## B1 O6 Sc3 in Cmc2_1, no. 36
r2SCAN results
mass density: 3.98 g cm⁻³
decomposition energy ΔE_d (compound minus competing phases): 56 meV per atom
cohesive energy: 7.04 eV/atom

## Rb2TaNiS4 in C2/c
r2SCAN+rVV10 results
mass density: 4.11 g cm⁻³
decomposition energy ΔE_d (compound minus competing phases): 27 meV per atom
cohesive energy: 4.63 eV/atom

## NiAuIn2 in P-3m1
r2SCAN results
mass density: 10.24 g cm⁻³
decomposition energy ΔE_d (compound minus competing phases): 31 meV per atom
cohesive energy: 3.44 eV/atom
D(E_F): 0.40 per eV per atom

## Co2PdPt3 in P4/mmm
r2SCAN results
mass density: 16.10 g cm⁻³
decomposition energy ΔE_d (compound minus competing phases): 1 meV per atom
cohesive energy: 5.23 eV/atom
D(E_F): 0.77 per eV per atom

## Mg1 O3 Zr1 in R3c, no. 161
r2SCAN results
mass density: 4.73 g cm⁻³
decomposition energy ΔE_d (compound minus competing phases): 48 meV per atom
cohesive energy: 6.57 eV/atom

## Cu2 S2 Sn1 Te2 Zn1 in C2, no. 5
r2SCAN+rVV10 results
mass density: 5.56 g cm⁻³
decomposition energy ΔE_d (compound minus competing phases): 58 meV per atom
cohesive energy: 3.45 eV/atom

## Se4 Sr3 Zn1 in P-43m, no. 215
r2SCAN+rVV10 results
mass density: 3.76 g cm⁻³
decomposition energy ΔE_d (compound minus competing phases): 371 meV per atom
cohesive energy: 3.92 eV/atom

## BiSc3S6 in P21/m
r2SCAN results
mass density: 4.24 g cm⁻³
decomposition energy ΔE_d (compound minus competing phases): 47 meV per atom
cohesive energy: 4.92 eV/atom

## Ga1 La1 Zn3 in I4mm, no. 107
r2SCAN results
mass density: 6.93 g cm⁻³
decomposition energy ΔE_d (compound minus competing phases): -9 meV per atom
cohesive energy: 2.73 eV/atom
D(E_F): 0.37 per eV per atom

## Ag7Cd6 in R-3m
r2SCAN+rVV10 results
mass density: 9.55 g cm⁻³
decomposition energy ΔE_d (compound minus competing phases): 70 meV per atom
cohesive energy: 2.32 eV/atom
D(E_F): 0.30 per eV per atom

## Cd2 Mg1 S1 Te2 in Cmc2_1, no. 36
r2SCAN+rVV10 results
mass density: 4.90 g cm⁻³
decomposition energy ΔE_d (compound minus competing phases): 91 meV per atom
cohesive energy: 2.91 eV/atom

## Mo1 O32 Si7 Sr16 in P1, no. 1
r2SCAN0 results
mass density: 4.66 g cm⁻³
decomposition energy ΔE_d (compound minus competing phases): 24 meV per atom

## Hg1 Pt2 Se3 in P-3m1, no. 164
r2SCAN+rVV10 results
mass density: 10.92 g cm⁻³
decomposition energy ΔE_d (compound minus competing phases): -54 meV per atom
cohesive energy: 3.94 eV/atom
D(E_F): 0.11 per eV per atom
observed: density 10.9 g/cm³ (jacutingaite, synthetic)

## Ba2 O5 Se1 in P2_1/c, no. 14
r2SCAN+rVV10 results
mass density: 4.90 g cm⁻³
decomposition energy ΔE_d (compound minus competing phases): 25 meV per atom
cohesive energy: 4.82 eV/atom

## Sc4 Sn1 Te3 in I4/mmm, no. 139
r2SCAN+rVV10 results
mass density: 5.61 g cm⁻³
decomposition energy ΔE_d (compound minus competing phases): 39 meV per atom
cohesive energy: 4.67 eV/atom
D(E_F): 0.50 per eV per atom

## Cu6 Ga1 O8 in Fm-3m, no. 225
r2SCAN results
mass density: 5.26 g cm⁻³
decomposition energy ΔE_d (compound minus competing phases): 68 meV per atom
cohesive energy: 4.16 eV/atom
D(E_F): 0.04 per eV per atom

## Hg8 S15 Se1 Sr8 in P1, no. 1
r2SCAN results
mass density: 4.86 g cm⁻³
decomposition energy ΔE_d (compound minus competing phases): 63 meV per atom
cohesive energy: 3.33 eV/atom

## C3 Si1 Ti2 V2 in P6_3/mmc, no. 194
r2SCAN results
mass density: 5.08 g cm⁻³
decomposition energy ΔE_d (compound minus competing phases): 17 meV per atom
cohesive energy: 6.56 eV/atom
D(E_F): 0.33 per eV per atom

## As1 Ir2 O6 in C2/m, no. 12
PBEsol results
mass density: 9.55 g cm⁻³
decomposition energy ΔE_d (compound minus competing phases): 210 meV per atom
D(E_F): 0.30 per eV per atom

## Be3 Ta2 in P-3m1, no. 164
r2SCAN results
mass density: 10.53 g cm⁻³
decomposition energy ΔE_d (compound minus competing phases): 67 meV per atom
cohesive energy: 5.63 eV/atom
D(E_F): 0.54 per eV per atom

## Ga2 Pd5 Si1 in Pbam, no. 55
r2SCAN results
mass density: 10.04 g cm⁻³
decomposition energy ΔE_d (compound minus competing phases): 37 meV per atom
cohesive energy: 4.48 eV/atom
D(E_F): 0.35 per eV per atom

## Er2 Fe1 Si2 in C2/m, no. 12
r2SCAN results
mass density: 7.93 g cm⁻³
decomposition energy ΔE_d (compound minus competing phases): 2 meV per atom
D(E_F): 0.36 per eV per atom

## Te2 Y1 in P4/nmm, no. 129
r2SCAN+rVV10 results
mass density: 6.59 g cm⁻³
decomposition energy ΔE_d (compound minus competing phases): 40 meV per atom
cohesive energy: 4.49 eV/atom
D(E_F): 0.16 per eV per atom

## Ge3 Sn1 in P-4m2, no. 115
r2SCAN+rVV10 results
mass density: 5.49 g cm⁻³
decomposition energy ΔE_d (compound minus competing phases): 47 meV per atom
cohesive energy: 3.86 eV/atom
D(E_F): 0.02 per eV per atom

## C4 Nb1 Ti3 in Cmmm, no. 65
r2SCAN results
mass density: 5.66 g cm⁻³
decomposition energy ΔE_d (compound minus competing phases): 1 meV per atom
cohesive energy: 7.28 eV/atom
D(E_F): 0.22 per eV per atom

## chalcopyrite CdGeAs2
r2SCAN results
mass density: 5.50 g cm⁻³
decomposition energy ΔE_d (compound minus competing phases): -21 meV per atom
cohesive energy: 2.82 eV/atom
observed: density 5.6 g/cm³ (chalcopyrite, pycnometric)

## Sb1 Se1 in Cmce, no. 64
r2SCAN+D4 results
mass density: 5.94 g cm⁻³
decomposition energy ΔE_d (compound minus competing phases): 8 meV per atom

## Ge1 Si7 Ti8 in P-1, no. 2
r2SCAN results
mass density: 4.55 g cm⁻³
decomposition energy ΔE_d (compound minus competing phases): 8 meV per atom
cohesive energy: 5.40 eV/atom
D(E_F): 0.24 per eV per atom

## Ba2 Sn1 in Pnma, no. 62
r2SCAN results
mass density: 4.90 g cm⁻³
decomposition energy ΔE_d (compound minus competing phases): -63 meV per atom
cohesive energy: 3.20 eV/atom

## Mn1 Mo4 Ta5 in P4/mmm, no. 123
r2SCAN results
mass density: 13.79 g cm⁻³
decomposition energy ΔE_d (compound minus competing phases): 27 meV per atom
cohesive energy: 6.71 eV/atom
D(E_F): 0.52 per eV per atom

## Cd1 Hg2 S4 Zn1 in I-42m, no. 121
r2SCAN results
mass density: 6.11 g cm⁻³
decomposition energy ΔE_d (compound minus competing phases): 25 meV per atom
cohesive energy: 2.44 eV/atom

## Zn(NH3)CO3 in Pna21
r2SCAN+rVV10 results
mass density: 2.59 g cm⁻³
decomposition energy ΔE_d (compound minus competing phases): 3 meV per atom
cohesive energy: 4.38 eV/atom